Calculated properties

A neutral F interstitial in CsClF6 (R-3) (24-atom cell, from the pure elements) was studied in HSE06, where its energy of formation equals 0.36 eV. Within LDA, rhombohedral BiAs3(0001) (R-3m) (3.7 Å thick layer) (remark: doubtful: it includes the strain energy of another functional's geometry) is found to have a γ_surf of 0.32 J m-2. Within r2SCAN, orthorhombic In4GeSb2Se (Fmm2) is found to have a mean atomic volume of 32.5 Å³ per atom. Within r2SCAN, the (100) surface of Rh3Sn (I4/mmm) (7.9 Å film) is found to have a γ_surf of 1.82 J m-2. Within PBEsol+SOC, tetragonal YCo2P2 (P4/nmm) is found to have a density of states N(E) averaged over approximately EF ± 0.2 eV of 0.547 states/eV per atom, a maximum spin magnetic moment on a single atom of 0.513 μ_B and a magnitude of the largest atomic orbital magnetic moment of 0.025 μ_B. Within r2SCAN, orthorhombic Hf3Ti2C2N3(010) (Imm2) (6.7 Å thick layer) is found to have a density of states N(E) averaged over approximately EF ± 0.2 eV of 0.275 states/eV per atom. hexagonal Ti4SnPN2 (P-6m2) was studied in r2SCAN+rVV10, where its density of states N(E) averaged over approximately EF ± 0.4 eV equals 0.513 states/eV per atom. Within r2SCAN, a neutral niobium vacancy (V_Nb) in tetragonal TaNbPd (P4/nmm) (24-atom supercell) is found to have an average outward relaxation of the first-neighbor shell around the defect of -0.023 Å and a maximum host-atom displacement of 0.075 Å. An arsenic dopant on a germanium site (As_Ge) (site 4 of 6) in monoclinic ordered Ge0.75Si0.25 (P2_1/m) (sublattice concentration 1/24) was studied in HSE06 (remark: doubtful: it includes the strain energy of another functional's geometry), where its substitution energy equals 0.63 eV. monoclinic RhPt2Bi4 (C2/m) was studied in HSE06, where its density of states N(E) averaged over approximately EF ± 0.2 eV equals 0.393 states/eV per atom. Within HSE06, wolframite-type InVO4 (P2/c) is found to have a calculated largest eigenvalue gap in the neighborhood of the Fermi level of 3.040 eV and a calculated highest occupied to lowest unoccupied eigenvalue gap of 3.040 eV. Within PBEsol, a neutral palladium vacancy (V_Pd) in tetragonal PdCuIn4 (I422) (24-atom supercell) (remark: doubtful) is found to have a density of states N(E) averaged over approximately EF ± 0.4 eV of 0.384 states/eV per atom.